Calculated properties

SnBr2 (space group Pnma) by r2SCAN+rVV10 -> hole mass (along c) 1.0 m_e, hole mass (along a) 1.4 m_e, hole mass (along b) 1.9 m_e
orthorhombic Ag2 La1 Zn3 (space group Cmcm) by DFT (r2SCAN) -> reflectance (450 nm) 57 %, reflectance (550 nm) 66 %, reflectance (633 nm) 64 %, reflectance (650 nm) 63 %
orthorhombic Lu2 Po1 S2 (space group Immm) by r2SCAN+rVV10 -> volume 28.6 Å³/atom
orthorhombic O6 Pd3 Zn1 (space group Cmmm) by r2SCAN + SOC -> valence spin splitting 0.00 meV, valence spin splitting coefficient α 0.00 eV Å, conduction spin splitting 0.00 meV, conduction spin splitting coefficient α 0.00 eV Å
Gd(HF)(BF4)2F (space group P21/m) by DFT (r2SCAN) -> quadrupole coupling size (H) 0.218 MHz, highest NQR line (H) 0.165 MHz
CaNbF6 (space group P-1) by DFT (r2SCAN) -> energy above hull 28 meV/atom, cohesive energy 5.35 eV/atom, density 2.72 g/cm³
hexagonal Nb3 Se6 Y1 (space group P63/mcm) by r2SCAN shifted to the HSE06 gap -> refractive index at 589 nm (across c) 4.86, refractive index at 589 nm (along c) 3.48
DyNi4Au (space group F-43m) by DFT (r2SCAN) -> nearest neighbours (Ni–Ni) 2.42 Å, nearest neighbours (Ni–Au) 2.86 Å, nearest neighbours (Dy–Ni) 2.87 Å
β-trigermanium tetranitride (space group P63/m) by DFT (r2SCAN) -> bulk over shear modulus 2.26, longitudinal sound speed 7.74 km/s, transverse sound speed 4.08 km/s, mean sound speed 4.57 km/s, Debye temperature 588 K, minimum lattice thermal conductivity 1.7 W/(m K)
orthorhombic Ba1 Co6 Cu2 O24 Sr7 (space group Amm2) by r2SCAN+U -> site moments (Cu) -0.19 μB
orthorhombic Mo1 Ni5 Pt6 (space group Cmmm) by DFT (r2SCAN) -> density 16.1 g/cm³
Ca6Si2Bi (space group Immm) by DFT (r2SCAN) -> states at the Fermi level 0.36 per eV per atom